First-principles data

Task: estimate the HSE06 on r2SCAN geometries result for an In atom (bonded to 5 O; 3.10 Å from the defect) at interstitial H (charge +1; as a hydroxyl; nearest metals Ga at 2.5 Å, In at 2.7 Å, Ga at 2.8 Å, In at 3.1 Å and Ga at 3.2 Å) in amorphous InGaZnO_x (In/Ga/Zn molar ratio 1/4/1) (remark: such values missed their lab check, which had only other elements; a learned potential made the glass).
Answer: C_Q(¹¹⁵In) -212 MHz

Q: What does LAK on r2SCAN geometries give for an In atom (bonded to 6 O; 3.40 Å from the defect) at an O vacancy holding two H (charge 0; as two H on metals; the missing O was bonded to 1 In, 1 Ga and 1 Zn; nearest metals Ga at 1.7 Å, Zn at 1.8 Å, In at 2.7 Å, Zn at 2.8 Å and In at 3.5 Å) in InGaZnO4 (amorphous, low density, 5.24 g/cm³) (remark: such values missed their lab check, which had only other elements; a learned potential made the glass)?
A: The C_Q(¹¹⁵In) is 198 MHz.

Q: What does LAK on r2SCAN geometries give for an In atom (bonded to 6 O; 3.21 Å from the defect) at interstitial H (charge +1; as a hydroxyl; nearest metals In at 2.7 Å, In at 2.8 Å, In at 2.8 Å, In at 3.0 Å and In at 3.0 Å) in amorphous In-Ga-O with In:Ga = 3:1 (remark: such values missed their lab check, which had only other elements; a learned potential made the glass; includes a lasting rearrangement of the glass)?
A: The C_Q(¹¹⁵In) is 232 MHz.

Task: estimate the r2SCAN with semicore states result for an In atom (bonded to 6 O at 2.10 to 2.22 Å) in amorphous In-Ga-Zn oxide (In:Ga:Zn = 1:2:1) (defect-free, quenched sample 3) (remark: such values missed their lab check, which had only other elements; a learned potential made the glass).
Answer: C_Q(¹¹⁵In) -165 MHz

Task: estimate the HSE06 on r2SCAN geometries result for an In atom (bonded to 5 O; to 6 O without the defect; 2.59 Å from the defect) at interstitial H (charge -1; as a hydroxyl; nearest metals In at 2.5 Å, Zn at 2.6 Å, Ga at 2.6 Å, In at 2.6 Å and In at 3.0 Å) in amorphous InGaZnO_x (In/Ga/Zn molar ratio 2/1/1) (remark: such values missed their lab check, which had only other elements; a learned potential made the glass; it may ionize in a larger cell; metals trap two of the electrons, and in HSE06 such forms are almost never as stable as charge +1; includes a lasting rearrangement of the glass).
Answer: C_Q(¹¹⁵In) -169 MHz

Task: estimate the r2SCAN with semicore states result for an In atom (bonded to 5 O at 2.08 to 2.36 Å) in amorphous InGaZnO_x (In/Ga/Zn molar ratio 3/1/1) (non-defective cell, melt-quench realization 4) (remark: such values missed their lab check, which had only other elements; a learned potential made the glass).
Answer: C_Q(¹¹⁵In) -188 MHz

Q: What does r²SCAN give for an In atom (bonded to 5 O at 2.00 to 2.25 Å) in amorphous InGaZnO_x (In/Ga/Zn molar ratio 5/1/3) (non-defective cell, melt-quench realization 2) (remark: such values missed their lab check, which had only other elements; a learned potential made the glass)?
A: The C_Q(¹¹⁵In) is -177 MHz and the ηQ is 0.87.

Q: What does r²SCAN give for an In atom (bonded to 5 O; 3.71 Å from the defect) at interstitial H (charge -1; as a hydroxyl; nearest metals Zn at 2.2 Å, In at 2.4 Å, In at 2.6 Å, Ga at 2.7 Å and Zn at 3.2 Å) in amorphous InGaZnO_x (In/Ga/Zn molar ratio 4/1/1) (remark: such values missed their lab check, which had only other elements; a learned potential made the glass; the structure isn't a minimum in HSE06; metals trap two of the electrons, and in HSE06 such forms are almost never as stable as charge +1; includes a lasting rearrangement of the glass)?
A: The C_Q(¹¹⁵In) is -68 MHz and the ηQ is 0.77.

Q: What does LAK on r2SCAN geometries give for an In atom (bonded to 5 O at 2.05 to 2.23 Å) (the lower in coupling of 2 such) in amorphous In-Zn-O with In:Zn = 5:1 (non-defective cell, melt-quench realization 2) (remark: such values missed their lab check, which had only other elements; a learned potential made the glass)?
A: The C_Q(¹¹⁵In) is 177 MHz.

Q: What does r²SCAN give for an In atom (bonded to 5 O at 2.05 to 2.20 Å) in amorphous-phase In2O3 (non-defective cell, melt-quench realization 4) (remark: such values missed their lab check, which had only other elements; a learned potential made the glass)?
A: The C_Q(¹¹⁵In) is -213 MHz and the ηQ is 0.61.

Q: What does r²SCAN give for an In atom (bonded to 5 O at 2.08 to 2.43 Å) in amorphous InGaZnO_x (In/Ga/Zn molar ratio 10/1/1) (non-defective cell, melt-quench realization 3) (remark: such values missed their lab check, which had only other elements; a learned potential made the glass)?
A: The C_Q(¹¹⁵In) is -232 MHz and the ηQ is 0.50.

Task: estimate the LAK on r2SCAN geometries result for an In atom (bonded to 4 O and 1 H; to 6 O without the defect; 2.16 Å from the defect) at an O vacancy holding two H (charge +2; as one H on metal and a hydroxyl; the missing O was bonded to 4 In; nearest metals In at 2.1 Å, In at 2.3 Å, In at 2.6 Å, In at 2.6 Å and In at 3.3 Å) in amorphous InGaZnO_x (In/Ga/Zn molar ratio 4/2/3) (remark: such values missed their lab check, which had only other elements; a learned potential made the glass).
Answer: C_Q(¹¹⁵In) 352 MHz